DFT results

A neutral N vacancy (site 2 of 4) in Hf3Zr5N8 (P-1) (32-atom cell) was studied in r2SCAN, where its density of states within about 0.4 eV of the Fermi level equals 0.314 states/eV per atom.
Within rSCAN, the neutral scandium vacancy in Sc6InN7 (R-3, rhombohedral) (28-atom simulation cell) (remark: doubtful: the moment doesn't fit the electron count, so bands are partly filled on this k-mesh) is found to have a net spin moment of the cell of 1.887 μB and a largest spin moment on one atom of 0.393 μB.